First-principles data

When In2Ge2ScGaS6 (space group C2) is calculated with HSE, the softest optical mode frequency at q = 0 (negative if unstable) is -149.8 cm-1.
When KTaO3 (space group Pm-3m) (started as P4mm) is calculated with r²SCAN (remark: doubtful: the cell's symmetry or starting geometry may have kept it from a lower structure), the softest optical mode frequency at q = 0 (negative if unstable) is -26.71 cm-1.